Simulation summary

With r2SCAN+rVV10, we obtain for the reaction CH3(g) + H* → CH4(g) (abstraction by a radical) at a surface Si atom on H-covered Si(110) (1.25 nm² cell) a zero-point correction to the barrier height measured from the adsorbed reactants of 0.00 eV, a vibrational zero-point contribution to the saddle-point energy relative to the reactants at infinite separation of 0.02 eV, a ZPE contribution to the adsorption energy of the intact reactant of 0.03 eV and a zero-point energy correction to the reaction energy (separated reactants to separated products) of 0.19 eV. With r2SCAN+rVV10, we obtain for the reaction C2H2(g) → C2H2* (addition to dangling bonds; one C atom bonds to each site) at an atom of a step's edge and a top atom bonded to it (bare Si and bare C) on 4H-SiC(000-1) with bilayer-height steps and H termination away from the reaction site (2.62 nm² cell) a ΔZPE‡ (transition state minus adsorbed state) of -0.02 eV, a change in the transition-state energy on including ZPE, versus separated reactants of 0.02 eV, a change in zero-point energy on adsorption, before reaction of 0.04 eV and a zero-point energy correction to the reaction energy from the separated reactants to the product of 0.17 eV. Calculations on the etch step (*Ge)2GeF2 + HF(g) → (*Ge)GeF3 + *GeH (HF breaking the Ge-Ge back bond; once the site has reacted with 1 HF) on Ge(111), with one H on each top Ge atom (1.25 nm² cell) with r2SCAN+rVV10 yield a ΔZPE‡ (relative to the adsorbed state) of -0.15 eV, a transition-state ZPVE relative to that of the separated reactants of -0.07 eV, a change in zero-point energy upon adsorption, before reaction of 0.08 eV and a ZPE correction to the reaction energy (separated reactants → product) of 0.01 eV. Calculations on the reaction GeH3* → GeH* + H2(g) (elimination from an adsorbed fragment; the group's H leaves with one of its own H atoms) at the two atoms of one dimer (Ge-GeH3 and Ge-H) on 2×1-reconstructed Si(001), otherwise H-terminated (2.36 nm² cell) with r2SCAN+rVV10 yield a zero-point energy correction to the activation energy of -0.12 eV and a ZPE(separated products) − ZPE(initial state) of -0.16 eV. Calculations on the reaction N-H* + MoO2Cl2 → N-MoO2Cl* + HCl (first ligand exchange) on aminated monoclinic HfO2(001), with 3.8 bridging NH2 and 3.8 bridging OH per nm² (1.06 nm² cell) with r2SCAN+rVV10 yield a ΔZPE‡ (transition state minus adsorbed state) of -0.16 eV, a change in the transition-state energy on including ZPE, versus separated reactants of -0.13 eV, a change in zero-point energy on adsorption, before reaction of 0.03 eV and a zero-point energy correction to the reaction energy from the separated reactants to the separated products of -0.15 eV. With r2SCAN+rVV10, we obtain for the reaction O-WF5* + AlEt3 → O-WEtF4* + AlEt2F (ligand swap with a co-reactant; following O-H* + WF6 → O-WF5* + HF; the grafted W is bonded to one O of the surface) on hydroxylated (101) surface of α-cristobalite SiO2, 4.9 OH nm⁻², all single silanols (1.63 nm² cell) (remark: the saddle covers only part of the step) a ΔZPE‡ (transition state minus adsorbed state) of 0.00 eV and a change in the transition-state energy on including ZPE, versus separated reactants of 0.00 eV. With r2SCAN+rVV10, we obtain for the etch step CCl4(g) → CCl3 (near the surface, with no covalent bond to it) + Cl (on 1 Co and 1 Si) (CCl4 breaking its C-Cl bond) on CoSi2(111) (Si/Co/Si top trilayer, no adsorbates) (1.10 nm² cell) a zero-point energy correction to the activation barrier, relative to the adsorbed state of -0.01 eV, a difference in zero-point vibrational energy between the transition state and the separated reactants of 0.00 eV and a ZPVE correction to the adsorption energy before reaction of 0.01 eV. Calculations on the etch step *RuOCl + *Cl → RuOCl2(g) (the Ru is an adatom, and takes Cl from the terrace) on Ru(0001) with a terrace Cl coverage of 1.0 nm⁻² (1.01 nm² cell) with r2SCAN+rVV10 yield a ZPE correction to the activation energy of -0.03 eV.